{"formula": "one H substituting for O in amorphous In-Ga-Zn oxide (In:Ga:Zn = 3:2:1)", "case": "EF at the CBM, chemical potentials referenced to ½O₂ and ½H₂", "xc": "DD-PBE0", "remark": "a learned potential made the glass; not checked against measurements", "site-to-site variation (standard deviation) of ΔHf for the defect with charge +1 [eV]": 0.29}
{"formula": "gaseous Zr(SH)", "case": "name: (sulfanyl)zirconium", "xc": "ωB97M-V without VV10//ωB97X-D3(BJ)", "remark": "a ground state's spin is unsure", "dipole moment [D]": 3.56}
{"formula": "the gas-phase reaction Ti(C5Me5)(OMe)3 + HF → Ti(C5Me5)F(OMe)2 + MeOH", "xc": "ωB97M-V//PBE0-D3(BJ)", "remark": "not checked against measurements; the reactants first form a complex; the barrier from the reactants' complex may be much higher", "ΔH^‡ at 298 K for one step, referenced to isolated reactants [kJ/mol]": -28.1, "single-step activation free energy from separated reactants at 298 K and 1 bar [kJ/mol]": 22, "single-step activation free energy from separated reactants at 500 K and 1 bar [kJ/mol]": 55, "single-step activation free energy from separated reactants at 700 K and 1 bar [kJ/mol]": 87}
{"formula": "gaseous MoFCl2", "case": "name: dichlorofluoromolybdenum", "xc": "ωB97M-V//ωB97X-D3(BJ)", "E(cation, optimized) − E(cation, neutral geometry) [eV]": -0.32, "energy change of the anion on relaxation from the neutral geometry [eV]": -0.68}